- BaSrCu3O5 in No. 38: r2SCAN density of states N(E) averaged over approximately EF ± 0.2 eV 0.321 states/eV per atom
- ordered NbW0.5Mo0.5 in No. 216: r2SCAN density of states N(E) averaged over approximately EF ± 0.2 eV 0.632 states/eV per atom, average band velocity magnitude at EF 7.545 10⁵ m/s